[r2SCAN meta-GGA] Cd2InGaGe2N6 in P1: hydrogenic donor ionization energy ED = 15.0 meV, effective donor Bohr radius aD = 41.7 Å, static dielectric constant for point-charge screening = 11.5